Computed values

r²SCAN run on Ni5Pd (P-62m, hexagonal), (10-10)-oriented surface, t_film = 15.1 Å finished: net magnetic moment = 0.68 μB/atom